First-principles data

Task: estimate the r²SCAN+rVV10 result for the band of the O-H stretch of weakly hydrogen-bonded OH bonded to Si (2 modes per cell) at the reacting site before the step O-HfCl3* + H2O → O-HfCl2(OH)* + HCl (earlier: HfCl4 binds at O-H and loses Cl as HCl) on SiO2(101) (α-cristobalite, 4.9 single silanols/nm²) (simulation cell of 1.6 nm²) (remark: not checked against measurements).
Answer: I_IR per cell (E ⊥ surface) 80 km/mol

Q: What does PBEsol give for the band of the antisymmetric deformation of SiH3 bonded to Si (mixed with the antisymmetric deformation of SiH3 bonded to Ge; 2 modes per cell) at the reacting site after the step Si2H6(g) → SiH3* + SiH3* (at neighbouring atoms of two dimers in one row (bare Si and bare Ge)) on Si(001)-2×1 with adsorbed H on all spectator sites (simulation cell of 2.4 nm²) (remark: not checked against measurements; the product may have lower forms; rough, from few k-points)?
A: The in-plane IR intensity per cell (x + y) is 98 km/mol.

Q: What does rev-vdW-DF2 give for the band of the torsion of OH bonded to Ge (the higher in wavenumber of 2 such; one mode per cell) at the reacting site after the step O-H* + Hf(NEtMe)4 → O-Hf(NEtMe)3* + HNEtMe on OH/H-terminated Ge(100)-(2×1) (one of each per dimer, all OH on the same side of the dimer row) (simulation cell of 1.3 nm²) (remark: not checked against measurements; the product may have lower forms)?
A: The I_IR per cell (E ⊥ surface) is 0.0 km/mol.

Q: What does rev-vdW-DF2 give for the band of the Hf-O stretch of O bonded to two Hf (mixed with the skeletal bend at Hf bonded to two Cl and two O; one mode per cell) at the reacting site after the step O-H* + O-HfCl3* → (O)2HfCl2* + HCl (earlier: HfCl4 binds at O-H and loses Cl as HCl) on HfO2(-111) (monoclinic, hydroxylated, terminal OH 2.3/nm², bridging OH 2.3/nm²) (simulation cell of 1.3 nm²) (remark: not checked against measurements; the product may have lower forms; less sure, as it couples to atoms that were held)?
A: The I_IR per cell (E ⊥ surface) is 19 km/mol.

Task: estimate the PBEsol result for the band of the antisymmetric C-H stretch of CH3 bonded to Si (2 modes per cell) at the reacting site after the step N-H* + SiMe2(NMe2)2 → N-SiMe(NMe2)2* + CH4 on β-Si3N4(0001) covered with NH2 (6.0 nm⁻²) and NH (6.0 nm⁻²) (simulation cell of 1.5 nm²) (remark: not checked against measurements; the product may have lower forms).
Answer: I_IR per cell (E ⊥ surface) 4.1 km/mol